[r2SCAN meta-GGA] CdPbTe₂ (103) surface in I4̄2d: surface energy γ = 0.24 J/m^2
[r2SCAN+rVV10] Sn₃TeS₅ (001) surface in I2₁2₁2₁: surface energy γ = 0.35 J/m^2
[r2SCAN meta-GGA] PtOsTaYSb₂ (100) surface in Pmn2₁: surface energy γ = 1.61 J/m^2
[r2SCAN meta-GGA] HfCa₃As₂F₄ (0001) surface in P3̄m1: surface energy γ = 0.51 J/m^2
[DFT-LDA] BeAu₂ (107) surface in I4/mmm: surface energy γ = 1.33 J/m^2
[r2SCAN meta-GGA] BiCoZr (110) surface in F4̄3m, NSP calculation: surface energy γ = 1.58 J/m^2
[r2SCAN meta-GGA] ScSbS₃ (100) surface in Pna2₁: surface energy γ = 0.43 J/m^2
[r2SCAN meta-GGA] V₂O₅ (111) surface in Ama2: surface energy γ = 0.24 J/m^2
[r2SCAN+rVV10] Al₂InSb₃ (011̄3) surface in P3m1 (remark: may be polar): surface energy γ = 0.74 J/m^2
[r2SCAN meta-GGA] PdBe₂O₃ (203) surface in P4₂/mmc (remark: may be polar): surface energy γ = 1.43 J/m^2
[r2SCAN meta-GGA] NiSmB₄ (111) surface in Cmmm, NSP calculation: surface energy γ = 1.73 J/m^2
[r2SCAN meta-GGA] Hf3Rh2Pd5Ag10 in P4/mmm, (001) surface: surface energy γ = 0.93 J/m^2